Calculated properties

| crystal | space group | system | experimental value | theory | remark | surface energy γ [J m⁻²] |
|---|---|---|---|---|---|---|
| Cu3Sn | P63/mmc | (0001) surface, 6.4 Å film | - | LDA | doubtful: it includes the strain energy of another functional's geometry | 1.3 |
| TaNbN2 | Cmc21 | (110) surface, 12.3 Å film | - | r²SCAN | - | 3.1 |
| rock-salt HfC | Fm-3m | (110) surface, 6.5 Å film | HfC (phase not stated): mean surface energy = 1.825 J/m² (1773 K, multiphase equilibrium) | PET-MAD-S 1.6 (machine-learned potential) | - | 3.6 |
| TaRu2Al | P4/mmm | (110) surface, 4.4 Å film | - | GGA-PBE | - | 2.3 |